Calculated properties

TiSnPtSe6 (titanium tin platinum selenide) [P3m1] (+2.4% biaxial strain parallel to (0001)) was studied in PBEsol+DMFT, where its largest paramagnetic-state d-shell local moment at long times equals 0.122 μ_B, its largest instantaneous d-electron local moment equals 1.445 μ_B and its mass enhancement m*/m equals 1.091.
Pt2PdCu3 intermetallic [P4/mmm] was studied in PBEsol+DMFT, where its largest paramagnetic-state d-shell local moment at long times equals 0.017 μ_B, its largest instantaneous d-electron local moment equals 0.558 μ_B and its mass enhancement m*/m equals 1.002.
Within PBEsol+DMFT, Hf6NiGe2 [P-62m] (+0.5% uniaxial strain along [0001]) is found to have a largest paramagnetic-state d-shell local moment at long times of 0.039 μ_B, a largest instantaneous d-electron local moment of 1.075 μ_B and a mass enhancement m*/m of 1.017.
Within PBEsol+DMFT, SbRuO3 [R3c] is found to have a largest paramagnetic-state d-shell local moment at long times of 0.209 μ_B, a largest instantaneous d-electron local moment of 1.348 μ_B and a mass enhancement m*/m of 1.262.
ZrVPb intermetallic [I4/mmm] was studied in PBEsol+DMFT, where its largest paramagnetic-state d-shell local moment at long times equals 0.565 μ_B, its largest instantaneous d-electron local moment equals 2.045 μ_B and its mass enhancement m*/m equals 1.416.
NbCrC2 (niobium chromium carbide) [P4/mmm] was studied in PBEsol+DMFT, where its largest paramagnetic-state d-shell local moment at long times equals 1.770 μ_B and its largest instantaneous d-electron local moment equals 2.462 μ_B.
AlVO4 (aluminum vanadium oxide) [P2/c] was studied in PBEsol+DMFT, where its largest paramagnetic-state d-shell local moment at long times equals 0.000 μ_B and its largest instantaneous d-electron local moment equals 1.440 μ_B.
PdB2O4 [C2/c] was studied in PBEsol+DMFT, where its largest paramagnetic-state d-shell local moment at long times equals 1.707 μ_B and its largest instantaneous d-electron local moment equals 1.779 μ_B.
TiWGe4 (titanium tungsten germanide) [F222] was studied in PBEsol+DMFT, where its largest paramagnetic-state d-shell local moment at long times equals 0.068 μ_B, its largest instantaneous d-electron local moment equals 1.634 μ_B and its mass enhancement m*/m equals 1.066.
Within PBEsol+DMFT, MoFe2ScN [P4/mmm] (on the lattice of MoFe2GaN) is found to have a largest paramagnetic-state d-shell local moment at long times of 0.991 μ_B, a largest instantaneous d-electron local moment of 1.986 μ_B and a mass enhancement m*/m of 2.042.
Within PBEsol+DMFT, TiMn2Ga intermetallic [Fm-3m] (-1.2% biaxial strain parallel to (001)) is found to have a largest paramagnetic-state d-shell local moment at long times of 1.956 μ_B, a largest instantaneous d-electron local moment of 2.690 μ_B and a mass enhancement m*/m of 3.862.
Within PBEsol+DMFT, YCo2Ge2 [I4/mmm] is found to have a largest paramagnetic-state d-shell local moment at long times of 0.196 μ_B, a largest instantaneous d-electron local moment of 1.411 μ_B and a mass enhancement m*/m of 1.339.
Within PBEsol+DMFT, Ca2PtNiN (calcium platinum nickel nitride) [P4/mmm] is found to have a largest paramagnetic-state d-shell local moment at long times of 0.179 μ_B, a largest instantaneous d-electron local moment of 0.958 μ_B and a mass enhancement m*/m of 1.345.
Co4AlIn2Ge [Pmmm] (+4.5% biaxial strain in the (001) plane) was studied in PBEsol+DMFT, where its largest paramagnetic-state d-shell local moment at long times equals 0.427 μ_B, its largest instantaneous d-electron local moment equals 1.425 μ_B and its mass enhancement m*/m equals 1.789.
AgNb2B6 (silver niobium boride) [P6/mmm] was studied in PBEsol+DMFT, where its largest paramagnetic-state d-shell local moment at long times equals 0.062 μ_B, its largest instantaneous d-electron local moment equals 1.681 μ_B and its mass enhancement m*/m equals 1.062.
Within PBEsol+DMFT, SnVS4 (tin vanadium sulfide) [R3m] is found to have a largest paramagnetic-state d-shell local moment at long times of 0.655 μ_B, a largest instantaneous d-electron local moment of 1.863 μ_B and a mass enhancement m*/m of 1.578.
Cr6PdPtN2 (chromium palladium platinum nitride) [Fm-3m] (strained +2.25% in shear between [001] and [110]) was studied in PBEsol+DMFT, where its largest paramagnetic-state d-shell local moment at long times equals 1.037 μ_B, its largest instantaneous d-electron local moment equals 2.312 μ_B and its mass enhancement m*/m equals 2.117.
Within PBEsol+DMFT, Ti4Ir3PtGe4 (titanium iridium platinum germanide) [P-43m] is found to have a largest paramagnetic-state d-shell local moment at long times of 0.218 μ_B, a largest instantaneous d-electron local moment of 1.562 μ_B and a mass enhancement m*/m of 1.129.
CaPtMnSi2 [I-4m2] was studied in PBEsol+DMFT, where its largest paramagnetic-state d-shell local moment at long times equals 2.555 μ_B and its largest instantaneous d-electron local moment equals 2.978 μ_B.
Within PBEsol+DMFT, V3S2Se4 [P-3m1] is found to have a largest paramagnetic-state d-shell local moment at long times of 0.611 μ_B, a largest instantaneous d-electron local moment of 1.923 μ_B and a mass enhancement m*/m of 1.585.
Within PBEsol+DMFT, NiAu2Zn intermetallic [Pmmm] is found to have a largest paramagnetic-state d-shell local moment at long times of 0.254 μ_B, a largest instantaneous d-electron local moment of 0.974 μ_B and a mass enhancement m*/m of 1.747.
C38-type MnAlGe (+2% biaxial strain parallel to (110)) was studied in PBEsol+DMFT, where its largest paramagnetic-state d-shell local moment at long times equals 2.287 μ_B and its largest instantaneous d-electron local moment equals 2.804 μ_B.
Mo6PtIr intermetallic [Pm-3] was studied in PBEsol+DMFT, where its largest paramagnetic-state d-shell local moment at long times equals 0.117 μ_B, its largest instantaneous d-electron local moment equals 1.770 μ_B and its mass enhancement m*/m equals 1.123.
TiAg2 intermetallic [I4/mmm] was studied in PBEsol+DMFT, where its largest paramagnetic-state d-shell local moment at long times equals 0.612 μ_B, its largest instantaneous d-electron local moment equals 1.777 μ_B and its mass enhancement m*/m equals 1.714.
Within PBEsol+DMFT, TiFe4Au intermetallic [F-43m] is found to have a largest paramagnetic-state d-shell local moment at long times of 1.536 μ_B, a largest instantaneous d-electron local moment of 2.252 μ_B and a mass enhancement m*/m of 3.662.
Within PBEsol+DMFT, TiV2N (titanium vanadium nitride) [P4/nmm] is found to have a largest paramagnetic-state d-shell local moment at long times of 0.327 μ_B, a largest instantaneous d-electron local moment of 1.915 μ_B and a mass enhancement m*/m of 1.339.
LaNi2P2 (lanthanum nickel phosphide) [I4/mmm] was studied in PBEsol+DMFT, where its largest paramagnetic-state d-shell local moment at long times equals 0.030 μ_B, its largest instantaneous d-electron local moment equals 0.983 μ_B and its mass enhancement m*/m equals 1.180.
Within PBEsol+DMFT, Rb2PdTe2 (rubidium palladium telluride) [Immm] is found to have a largest paramagnetic-state d-shell local moment at long times of 0.007 μ_B and a largest instantaneous d-electron local moment of 0.705 μ_B.
BaNbP2O8 [C2/m] (+2.25% axial strain in the [100] direction) was studied in PBEsol+DMFT, where its largest paramagnetic-state d-shell local moment at long times equals 0.933 μ_B and its largest instantaneous d-electron local moment equals 1.489 μ_B.
PdGeS4 [P2/m] (at p = 4 GPa) was studied in PBEsol+DMFT, where its largest paramagnetic-state d-shell local moment at long times equals 0.034 μ_B, its largest instantaneous d-electron local moment equals 0.995 μ_B and its mass enhancement m*/m equals 1.015.
Within PBEsol+DMFT, HfTiZn4Al2 intermetallic [P-6m2] is found to have a largest paramagnetic-state d-shell local moment at long times of 0.497 μ_B, a largest instantaneous d-electron local moment of 1.807 μ_B and a mass enhancement m*/m of 1.221.
Within PBEsol+DMFT, SrNi2As2 (strontium nickel arsenide) [P-3m1] is found to have a largest paramagnetic-state d-shell local moment at long times of 0.073 μ_B, a largest instantaneous d-electron local moment of 1.025 μ_B and a mass enhancement m*/m of 1.264.